With r2SCAN+U, we obtain for Fe1 H1 Ni1 O6 Te1 (space group Pc) a formation energy of -1.32 eV atom⁻¹.
Calculations on Al1 Cr1 O2 (space group R-3m) with HSE06 yield a formation energy of -2.38 eV atom⁻¹.
With HSE06, we obtain for hematite (Fe2O3) a formation energy of -1.76 eV atom⁻¹. In experiments on it, the formation enthalpy is -824.2 kJ/mol (α, 298 K).
Calculations on O5 Pd1 Ru1 Y1 (space group P2_1/m) with r²SCAN yield a formation energy of -1.79 eV atom⁻¹.
Calculations on Ba1 Cu1 O3 Y1 (space group P2_1/m) with r²SCAN yield a formation energy of -2.61 eV atom⁻¹.
With r²SCAN, we obtain for Ba2 O6 Pt1 Si1 (space group P2_12_12_1) a formation energy of -2.46 eV atom⁻¹.
With r2SCAN+rVV10, we obtain for Ta3Ni4WTe4 (space group P2/m) a formation energy of -0.30 eV atom⁻¹.
With r2SCAN+rVV10, we obtain for BaBi3 (space group C2/m) a formation energy of -0.59 eV atom⁻¹.
Calculations on La3 Ru1 (space group Pnma) with r²SCAN yield a formation energy of -0.25 eV atom⁻¹.
With r²SCAN, we obtain for Al4 Ge3 (space group P-4) a formation energy of 0.03 eV atom⁻¹.
With r²SCAN, we obtain for Bi1 Ga5 Ge2 (space group R-3m) a formation energy of 0.04 eV atom⁻¹.
Calculations on ScIn3Se6 (space group P3m1) with r2SCAN+rVV10 yield a formation energy of -0.99 eV atom⁻¹.
With r²SCAN, we obtain for Au1 Ge1 N1 (space group C2/m) a formation energy of -0.04 eV atom⁻¹.
With r2SCAN+U, we obtain for Mg3 O5 V2 (space group Immm) a formation energy of -2.68 eV atom⁻¹.
With r2SCAN+rVV10, we obtain for Al1 Mo1 Nb1 O7 (space group Cm) a formation energy of -2.61 eV atom⁻¹.
With r²SCAN, we obtain for HfZr3O8 (space group P-1) a formation energy of -3.77 eV atom⁻¹.
Calculations on IrTeF7 (space group C2) with r2SCAN+rVV10 yield a formation energy of -1.89 eV atom⁻¹.
With HSE06, we obtain for CuNi3O4 (space group Cmmm) a formation energy of -1.25 eV atom⁻¹.
Calculations on Ba2C (space group C2/m) with r²SCAN yield a formation energy of 0.47 eV atom⁻¹.
Calculations on Ba2 Cr1 Fe1 O5 (space group P4/nmm) with r2SCAN+U yield a formation energy of -2.43 eV atom⁻¹.
With r²SCAN, we obtain for Tb6CrSbTe (space group P-6) a formation energy of -0.67 eV atom⁻¹.
Calculations on Al3 Co1 O6 (space group R3) with r²SCAN yield a formation energy of -2.79 eV atom⁻¹.
With r²SCAN, we obtain for ilmenite-type ZnGeO3 (space group R-3) a formation energy of -1.76 eV atom⁻¹.
Calculations on MgPo (space group P63mc) with r²SCAN yield a formation energy of -0.78 eV atom⁻¹.